Calculated properties

1. rhombohedral AlGaScInS6 (R3, #146): DFT (PBE) (remark: doubtful) mean electron mass 0.25 electron masses
2. orthorhombic TiGeO4 (Pmmm, #47), -1% axial strain in the [100] direction: GLLB-SC mean electron mass 0.55 electron masses
3. YCl3, isolated sheet, biaxial in-plane strain ε = +0.75%: DFT (PBE) (remark: doubtful) mean electron mass 2.47 electron masses
4. orthorhombic AlGa2PAs2 (Imm2, #44), biaxially strained by +1% in the (001) plane: DFT (PBE) mean electron mass 0.07 electron masses
5. tetragonal TaScO4 (I-4m2, #119), +1.5% axial strain in the [100] direction: r2SCAN meta-GGA mean electron mass 0.51 electron masses
6. trigonal PbSiN2 (P3m1, #156), biaxially strained by -1% in the (0001) plane: PBE+rVV10L (remark: doubtful) mean electron mass 0.57 electron masses
7. rhombohedral NiPSe3 (R3, #146), ε_biax = +1.5% in the (0001) plane, all other strains zero: r2SCAN+rVV10 mean electron mass 1.42 electron masses
8. SnSiO4 (P-3m1): r2SCAN meta-GGA mean electron mass 0.50 electron masses
9. SnSi3C4 (Pmm2): r2SCAN+D3(BJ) mean electron mass 0.29 electron masses
10. rhombohedral ordered Ga0.5Al1.5O3 (R3, #146): DFT (PBEsol) mean electron mass 0.38 electron masses
11. tetragonal V2NbTaO10 (P4, #75): DFT (PBE) (remark: doubtful) mean electron mass 0.94 electron masses
12. tetragonal Sn2LaKO6 (P4/mmm, #123): DFT (PBEsol) mean electron mass 0.17 electron masses
13. tetragonal ordered AlSb0.5As0.5 (P-4m2, #115): DFT (PBEsol) mean electron mass 0.12 electron masses
14. trigonal Se (P3_121, #152): DFT (PBE) (remark: doubtful: it relaxed to a cell whose proportions differ from the given one's by over 8%) mean electron mass 0.25 electron masses
15. monoclinic GaSbTe3 (Cc, #9): DFT (PBE) mean electron mass 0.58 electron masses
16. rhombohedral ordered Ga0.5Al0.5P (R3m, #160): DFT (PBEsol) mean electron mass 0.31 electron masses
17. cubic Ga2CoO4 (Fd-3m, #227): vdW-DF-cx mean electron mass 1.92 electron masses
18. Be2C (Fm-3m), -2.25% uniaxial strain along [111]: TPSS mean electron mass 0.29 electron masses
19. tetragonal ZrPbO2Se (P4/mmm, #123), at 6 GPa: DFT (PBEsol) mean electron mass 0.12 electron masses
20. YScInN3 (Cm), +1.5% shear strain between [001] and [010]: DFT (PBEsol) mean electron mass 0.36 electron masses
21. rhombohedral In2PI (R3m, #160), cell parameters taken from In2PBr: PBE+D3(BJ) (remark: doubtful) mean electron mass 0.30 electron masses
22. rhombohedral CdSn4S3Te2 (R3m, #160): DFT (PBE) mean electron mass 0.21 electron masses
23. monoclinic WZrO5 (Pm, #6), biaxially strained by +1% in the (001) plane: r2SCAN meta-GGA (remark: doubtful) mean electron mass 0.76 electron masses
24. rhombohedral Cu3NaO2 (R-3m, #166), at 2.5 GPa: WC mean electron mass 4.15 electron masses
25. orthorhombic CrAg2O4 (Cmcm, #63): DFT-LDA mean electron mass 1.37 electron masses
26. tetragonal ordered Sn0.2Si0.3Ge0.5 (I-4m2, #119): rSCAN mean electron mass 0.15 electron masses
27. trigonal Ge5Si7 (P3m1, #156): PW91 mean electron mass 0.24 electron masses
28. triclinic AlSc2YN4 (P1, #1), P1 site ordering, fraction of unlike pairs = 58%: SCAN mean electron mass 0.31 electron masses
29. tetragonal ordered In0.75Ga0.25Te (I422, #97), biaxially strained by +3% in the (001) plane: DFT (PBE) (remark: doubtful: the gap is so narrow that the bands may be inverted) mean electron mass 0.29 electron masses
30. monoclinic Zn5Cd3S5Se3 (Cm, #8): DFT (PBE) mean electron mass 0.12 electron masses
31. tetragonal NbTaNa2O6 (P4/mmm, #123), biaxially strained by -4.5% in the (001) plane: DFT (PBEsol) (remark: doubtful) mean electron mass 0.36 electron masses
32. orthorhombic TiSi2O6 (C222, #21), biaxially strained by -1.2% in the (100) plane: DFT (PBE) (remark: doubtful) mean electron mass 2.54 electron masses